[DFT-PBEsol] ZrTiB4 (space group P6/mmm): ρλ figure of merit for c-axis transport = 30.27 10⁻¹⁶ Ω m²